Computed values

crystal, symmetry, functional, remark, B/G ratio, longitudinal speed of sound [km/s], shear sound velocity [km/s], mean acoustic wave velocity [km/s], θ_Debye [K], minimum phonon thermal conductivity [W/(m K)]
PrCoSb₂, P4/nmm, r²SCAN, "metallic, and in good metals electrons carry most of the heat", 1.80, 4.07, 2.30, 2.56, 264, 0.58